Simulation summary

cubic NdN(100)/rhombohedral Al2O3(11-23) heterostructure by r2SCAN+rVV10 with HSE06 band edges (remark: 4f levels left out) → valence-band edge of NdN above that of Al2O3 3.08 eV, conduction-band edge of NdN above that of Al2O3 -4.62 eV
hexagonal InGaO3(0001)/trigonal MgI2(0001) heterostructure by r2SCAN+rVV10 with HSE06 band edges → valence-band edge of InGaO3 above that of MgI2 -3.38 eV, conduction-band edge of InGaO3 above that of MgI2 -4.22 eV
Cc Cu2GeS3(010) on Fm-3m PoO2(110) by r2SCAN+rVV10 with HSE06 band edges → valence-band edge of Cu2GeS3 above that of PoO2 2.17 eV
P63/mmc YSF(10-10) on F-43m GaAs(110) by r2SCAN+rVV10 with HSE06 band edges → valence-band edge of YSF above that of GaAs -1.88 eV, conduction-band edge of YSF above that of GaAs 0.345 eV
tetragonal Ca4P2O(001)/cubic BaS(100) heterostructure by r2SCAN+rVV10 with HSE06 band edges → valence-band edge of Ca4P2O above that of BaS 1.32 eV, conduction-band edge of Ca4P2O above that of BaS 0.286 eV
tetragonal HfO2(101)/monoclinic MgV2O6(001) heterostructure, lattice match 2 by r2SCAN+rVV10 with HSE06 band edges → valence-band edge of HfO2 above that of MgV2O6 0.232 eV, conduction-band edge of HfO2 above that of MgV2O6 2.56 eV
orthorhombic ScAlN2(110) [wurtzite (10-10)]/cubic Ge(110) heterostructure by r2SCAN+rVV10 with HSE06 band edges → valence-band edge of ScAlN2 above that of Ge -2.53 eV, conduction-band edge of ScAlN2 above that of Ge 1.01 eV
orthorhombic GeS(001)/hexagonal SrIn2P2(0001) heterostructure by r2SCAN+rVV10 with HSE06 band edges → valence-band edge of GeS above that of SrIn2P2 -0.534 eV, conduction-band edge of GeS above that of SrIn2P2 0.152 eV
TiO2(100) [P42/mnm]/cubic LaAlO3(110) heterostructure by r2SCAN+rVV10 with HSE06 band edges → valence-band edge of TiO2 above that of LaAlO3 -0.000475 eV, conduction-band edge of TiO2 above that of LaAlO3 -1.49 eV
orthorhombic CaNb2O6(100)/cubic Cu2O(111) heterostructure by r2SCAN+rVV10 with HSE06 band edges → valence-band edge of CaNb2O6 above that of Cu2O -2.75 eV, conduction-band edge of CaNb2O6 above that of Cu2O 0.586 eV
orthorhombic InBr(010)/tetragonal Ba3In2O6(001) heterostructure by r2SCAN+rVV10 with HSE06 band edges → valence-band edge of InBr above that of Ba3In2O6 1.89 eV, conduction-band edge of InBr above that of Ba3In2O6 1.09 eV
tetragonal CoF2(101)/TiO2(101) [P42/mnm] heterostructure by r2SCAN+rVV10 with HSE06 band edges → valence-band edge of CoF2 above that of TiO2 0.287 eV, conduction-band edge of CoF2 above that of TiO2 1.88 eV
trigonal HfSe2(0001)/rhombohedral YOF(0001) heterostructure by r2SCAN+rVV10 with HSE06 band edges → valence-band edge of HfSe2 above that of YOF 1.17 eV, conduction-band edge of HfSe2 above that of YOF -4.49 eV
C2/m SrBi2O4(100) on I-42d ZnGeP2(110) by r2SCAN+rVV10 with HSE06 band edges → valence-band edge of SrBi2O4 above that of ZnGeP2 -1.31 eV, conduction-band edge of SrBi2O4 above that of ZnGeP2 0.357 eV
Pnma CaTiO3(100) on P42/mnm TiO2(100) by r2SCAN+rVV10 with HSE06 band edges → valence-band edge of CaTiO3 above that of TiO2 -0.830 eV, conduction-band edge of CaTiO3 above that of TiO2 -0.278 eV
P-3m1 HfSe2(0001) on F-43m BN(110) by r2SCAN+rVV10 with HSE06 band edges → valence-band edge of HfSe2 above that of BN 2.32 eV, conduction-band edge of HfSe2 above that of BN -2.47 eV